Simulation summary

When Hf3Zr2S9Te in Cm is calculated with HSE06+D3, the calculated electronic band gap is 0.75 eV.
We ran r²SCAN on a neutral Ge-on-Se antisite (3-fold site) in Ge7SSe2Te4 in Cm (42-atom cell, from the pure elements) and found that its energy of formation is 1.64 eV.
When La2RuSi in R3m is calculated with r²SCAN, the formation enthalpy is -0.57 eV per atom.
We ran SevenNet-0 (machine-learned potential) on ZrPd2Ag in P4/mmm and found that its elastic constant C11 is 132.5 GPa, its elastic constant C12 is 135.2 GPa, its elastic constant C13 is 89.53 GPa, its elastic constant C33 is 163.8 GPa and its elastic constant C44 is 26.61 GPa.
When neutral interstitial hydrogen in MgZr9In2 in P4/mmm (24-atom cell, from the pure elements) is calculated with GGA-PBEsol, the energy of formation is -0.86 eV.
When neutral interstitial carbon in YPt2Ge2 in P4/nmm (30-atom cell) is calculated with HSE, the DOS near EF (about ±0.4 eV) is 0.342 states/eV per atom.
We ran HSE on a neutral vacant nitrogen site (site 1 of 2) in Y4ZnN3 in P6_3/mmc (48-atom cell) and found that its DOS near EF (about ±0.4 eV) is 0.348 states/eV per atom.
We ran HSE on BaO6Cl2(010) surface in Fdd2 (6.7 Å film) and found that its surface energy γ is 0.17 J/m2.
When CdZnPbGeAs4 in I-4 is calculated with SG4, the V/N is 25.7 A^3/atom.
We ran r²SCAN+D4+SOC on Sr2Cu in I4/mcm and found that its DOS near EF (about ±0.2 eV) is 0.785 states/eV per atom.
When a phosphorus dopant on a nitrogen site (next to 2 Hf and 4 Y) in Y4HfN5 in I4/m (1 in 15) is calculated with r²SCAN+rVV10, the DOS near EF (about ±0.4 eV) is 0.140 states/eV per atom.
We ran HSE on the (0001) surface of NiSnSb in R-3m (21.1 Å film) (remark: doubtful: it includes the strain energy of another functional's geometry) and found that its surface energy γ is 0.42 J/m2.